Simulation summary

[r²SCAN+U] LuNiₓMn₁₋ₓO₃ (x = 0.75) (Pnma), random-alloy phase: mean abs. μ_spin in Mn spheres = 2.69 μB, mean abs. μ_spin in Ni spheres = 1.31 μB
[r2SCAN meta-GGA] LaCuₓGa₁₋ₓO₃ (x = 0.875) (R-3c), random-alloy phase: mean abs. μ_spin in Cu spheres = 0.74 μB
[r2SCAN meta-GGA] Nb0.5Gd0.5B2 (P6/mmm), random alloy: mean abs. μ_spin in Gd spheres = 6.94 μB, mean abs. μ_spin in Nb spheres = 0.06 μB
[r2SCAN meta-GGA] Lu₂Ru₁.₇₅Sn₀.₂₅O₇ (Fd-3m), random-alloy phase: mean abs. μ_spin in Ru spheres = 1.18 μB
[r2SCAN meta-GGA] (SrₓCa₁₋ₓ)₂CuO₃ (x = 0.1) (Immm), random-alloy phase: mean abs. μ_spin in Cu spheres = 0.48 μB, mean abs. μ_spin in O spheres = 0.05 μB
[r²SCAN+U] Ni₀.₆₆₇Co₂.₃₃₃V₂O₈ (Cmce), random-alloy phase: mean abs. μ_spin in Co spheres = 2.58 μB, mean abs. μ_spin in Ni spheres = 1.68 μB, mean abs. μ_spin in V spheres = 0.10 μB
[r2SCAN meta-GGA] V0.75Cr0.25 (Im-3m), random alloy: mean abs. μ_spin in V spheres = 0.42 μB, mean abs. μ_spin in Cr spheres = 1.39 μB
[r2SCAN meta-GGA] Ti₅Se₂Te₂ (I4/m), random-alloy phase: mean abs. μ_spin in Ti spheres = 0.75 μB
[r²SCAN+U] LaTiₓPd₁₋ₓO₃ (x = 0.75) (Pnma), random-alloy phase (remark: The cell didn't keep the structure that is given, since its atoms moved up to 1.2 Å from their sites, so its values are those of a distorted form): mean abs. μ_spin in Ti spheres = 0.12 μB, mean abs. μ_spin in Pd spheres = 0.26 μB
[r²SCAN+U] Sr₂V₀.₁₂₅Sn₀.₈₇₅O₄ (I4/mmm), random-alloy phase: mean abs. μ_spin in V spheres = 0.80 μB
[r2SCAN meta-GGA] Cu₂Zn₀.₇₅Co₀.₂₅GeS₄ (I-42m), random-alloy phase: mean abs. μ_spin in Co spheres = 2.25 μB
[r2SCAN meta-GGA] Be0.25Mn0.75Se (F-43m), random alloy: mean abs. μ_spin in Mn spheres = 4.23 μB
[r2SCAN meta-GGA] Cu₂Hg₀.₇₅Mn₀.₂₅SiS₄ (Pmn2₁), random-alloy phase: mean abs. μ_spin in Mn spheres = 4.20 μB
[r2SCAN meta-GGA] Cu₂Zn₀.₅Mn₀.₅SiS₄ (Pmn2₁), random-alloy phase: mean abs. μ_spin in Mn spheres = 4.16 μB
[r²SCAN+U] (VₓCr₁₋ₓ)₂O₃ (x = 0.25) (R-3c), random-alloy phase: mean abs. μ_spin in Cr spheres = 2.39 μB, mean abs. μ_spin in V spheres = 1.47 μB
[r2SCAN meta-GGA] ScMnₓAg₁₋ₓGe (x = 0.722) (P-62m), random-alloy phase: mean abs. μ_spin in Sc spheres = 0.11 μB, mean abs. μ_spin in Mn spheres = 3.58 μB
[r2SCAN meta-GGA] MnₓTi₁₋ₓB (x = 0.25) (Pnma), random-alloy phase: mean abs. μ_spin in Ti spheres = 0.16 μB, mean abs. μ_spin in Mn spheres = 2.41 μB
[r2SCAN meta-GGA] CaFe₃CuAl₈ (I4/mmm), random-alloy phase: mean abs. μ_spin in Fe spheres = 2.07 μB
[r2SCAN meta-GGA] CuW0.375Mo0.625O4 (P-1), random alloy: mean abs. μ_spin in Cu spheres = 0.66 μB
[r2SCAN meta-GGA] Co2MnGe0.75Sn0.25 (Fm-3m), random alloy: mean abs. μ_spin in Co spheres = 1.04 μB, mean abs. μ_spin in Mn spheres = 3.21 μB, mean abs. μ_spin in Sn spheres = 0.05 μB
[r²SCAN+rVV10] MgₓMn₁₋ₓTe (x = 0.75) (P6₃mc), random-alloy phase: mean abs. μ_spin in Mn spheres = 4.40 μB
[r2SCAN meta-GGA] (GdₓLa₁₋ₓ)₂CuO₄ (x = 0.875) (I4/mmm), random-alloy phase: mean abs. μ_spin in Gd spheres = 6.84 μB, mean abs. μ_spin in Cu spheres = 0.49 μB
[r2SCAN meta-GGA] VₓZr₁₋ₓN (x = 0.75) (Fm-3m), random-alloy phase: mean abs. μ_spin in V spheres = 1.28 μB
[r2SCAN meta-GGA] CaSn0.75Rh0.25O3 (Pnma), random alloy: mean abs. μ_spin in Rh spheres = 0.52 μB
[r²SCAN+U] Bi2FeAl3O9 (Pbam), random alloy: mean abs. μ_spin in Fe spheres = 3.85 μB
[r²SCAN+U] GdVₓGa₁₋ₓO₃ (x = 0.25) (Pnma), random-alloy phase: mean abs. μ_spin in Gd spheres = 6.86 μB, mean abs. μ_spin in V spheres = 1.50 μB
[r2SCAN meta-GGA] (ScₓGd₁₋ₓ)₂O₃ (x = 0.125) (Ia-3), random-alloy phase: mean abs. μ_spin in Gd spheres = 6.84 μB
[r2SCAN meta-GGA] AlₓMo₁₋ₓP (x = 0.875) (F-43m), random-alloy phase: mean abs. μ_spin in Mo spheres = 0.70 μB
[r²SCAN+rVV10] PbₓV₁₋ₓO (x = 0.875) (P4/nmm), random-alloy phase: mean abs. μ_spin in V spheres = 1.77 μB
[r2SCAN meta-GGA] CoRhMnAl (Fm-3m), random-alloy phase: mean abs. μ_spin in Co spheres = 1.18 μB, mean abs. μ_spin in Rh spheres = 0.19 μB, mean abs. μ_spin in Mn spheres = 3.33 μB, mean abs. μ_spin in Al spheres = 0.08 μB
[r2SCAN meta-GGA] Cr2.5W2.5Si3 (I4/mcm), random alloy: mean abs. μ_spin in W spheres = 0.06 μB, mean abs. μ_spin in Cr spheres = 1.79 μB
[r²SCAN+U] MoₓGe₁₋ₓO₂ (x = 0.25) (P4₂/mnm), random-alloy phase: mean abs. μ_spin in Mo spheres = 1.11 μB